First-principles data

the Tm-Mn-In compound Tm$_2$Mn$_2$In [P4/mbm] was studied in DFT-PBE, where its cell volume per atom equals 21.1 Å3/atom.
Within r2SCAN+rVV10, W₃ReS₇Te [P3m1, #156] is found to have a D(E) averaged from about 0.4 eV below to about 0.4 eV above E$_F$ of 0.158 states/eV per atom.
Within DFT-r2SCAN, the lanthanum yttrium scandium oxide LaYSc$_2$O$_6$ [Cm] (+0.75% uniaxial strain along [100]) is found to have an electron band mass of 1.40 m0.
Within bond-order (force field), ordered Cd$_{0.125}$Zn$_{0.875}$Te [R3m] (-1% biaxial strain in the (0001) plane) is found to have a strain-induced change in total energy of 1.609 meV per atom and an average in-plane stress (σ$_{xx}$ + σ$_{yy}$)/2 (tensile > 0) of -0.943 GPa.